Compound; Space group; System; Functional; Remark; net spin magnetization integrated over the cell [Bohr magnetons]; Largest local spin magnetic moment μ_spin [Bohr magnetons]
HfZrSe3Te; Pm; neutral vacancy on the tellurium sublattice (V_Te) (next to 2 Hf and 1 Zr), 24-atom cell; r2SCAN+rVV10; doubtful: the moment doesn't fit the electron count, so bands are partly filled on this k-mesh; 1.563; 0.318